DFT results

With PET-MAD-S 1.6 (machine-learned potential), we obtain for AuCu3-type ScPd3 (cell parameters taken from LuPd3) a Hill-averaged shear modulus GH of 46.25 GPa, a Hill-averaged Young's modulus of 120.3 GPa, a second-order elastic constant C11 of 149.9 GPa, a second-order elastic constant C12 of 75.34 GPa, a second-order elastic constant C44 of 53.44 GPa and a ν_VRH of 0.300.